First-principles data

[PET-OMAD-S (machine-learned potential)] Al₂SbBi in Pm, neutral vacancy on the Sb sublattice (site 1 of 3), 24-atom cell, from the pure elements: E_f = 3.1 eV
[GGA-PBE] ordered LiTa₀.₅Nb₀.₅O₃ in R3, neutral vacancy on the Li sublattice (site 1 of 2), 40-atom cell, from the pure elements (remark: doubtful: it includes the strain energy of another functional's geometry): E_f = 5.1 eV
[r2SCAN+rVV10] Ti2SSe3 in P3m1, neutral H interstitial, 24-atom cell, from the pure elements (remark: doubtful: it includes the strain energy of another functional's geometry): E_f = 0.8 eV
[r²SCAN] ordered Hf₀.₅Ti₀.₅O₂ in Pc, neutral vacancy on the Hf sublattice, 24-atom cell, from the pure elements (remark: doubtful: it includes the strain energy of another functional's geometry): E_f = 17.3 eV
[r²SCAN] TiTaAl₂ in C2/m, neutral vacancy on the Al sublattice (next to 4 Al, 5 Ta and 3 Ti), 36-atom cell, from the pure elements: E_f = 3.1 eV
[PET-MAD-S 1.6 (machine-learned potential)] TaSiC₂ in P6₃mc, neutral Si interstitial, 32-atom cell, from the pure elements: E_f = 4.1 eV
[r²SCAN] ordered Sc₀.₈Al₀.₂N in C2/m, neutral vacancy on the Sc sublattice (site 1 of 2), 30-atom cell, from the pure elements (remark: doubtful: it includes the strain energy of another functional's geometry): E_f = 9.9 eV
[MACE-MPA-0 (machine-learned potential)] NiSi₃P₄ in I4̄2m, neutral Ni antisite on the P site, 32-atom cell, from the pure elements: E_f = 0.9 eV